1. a-InGaZnO (In:Ga:Zn = 2:1:3), Zn atom (with a share of the trapped electrons; neighbours O at 1.94, 2.03 and 2.05 Å; nearest metal In at 2.80 Å; 1.71 Å from the defect) at an O vacancy (charge 0; the missing O was bonded to 1 In, 1 Ga and 2 Zn; nearest metals Zn at 1.7 Å, In at 1.7 Å, Ga at 2.0 Å, Zn at 2.4 Å and Zn at 3.5 Å): r²SCAN ΔSCF (remark: not checked against measurements; a learned potential made the glass; it may ionize in a larger cell; includes a lasting rearrangement of the glass) EB(Zn 2p) − ⟨EB(Zn 2p, defect-free film)⟩ 0.14 eV
2. TiSi2 (Fddd), (011) surface, C54 structure, axes b < a < c, 16.7 Å slab, relaxed in the 1×1 cell, cut between atomic planes 2.08 Å apart, with Ti and Si outermost on both sides: DFT (r2SCAN) (remark: r2SCAN probably overstates the clean faces' magnetism) work function Φ 4.25 eV [experimental value: TiSi2 (Fddd): work function = 4 eV (approximate mid-value of reported values)]
3. germanium (space group Fd-3m) substitutionally doped with boron to 8.1×10²⁰ atoms/cm³ (1.85 atomic percent), periodic array of neutral dopants, at the undoped r2SCAN lattice, site symmetry -43m: DFT (r2SCAN) (remark: not checked against measurements) mean radius R1 of the first coordination shell of B 2.178 angstrom, displacement of the B atom from its ideal lattice site 0.00 angstrom, ⟨dNN⟩ of the replaced atom in the pure host 2.458 angstrom
4. GaN, vacancy-F pair (V_Ga–Fᵢ), in its lowest form at each charge: DFT (r2SCAN) (remark: not checked against measurements) algebraically smallest eigenvalue of Pij, the elastic dipole tensor, in the -2 charge state with EF at the valence-band edge (positive if the crystal expands) 7.1 eV, middle principal elastic dipole moment at charge -2, Fermi level at VBM (sign convention: positive expands the crystal) 9.0 eV, largest principal elastic dipole component, q = -2, Fermi level referenced to and set at the VBM (positive sign for lattice dilation) 13.1 eV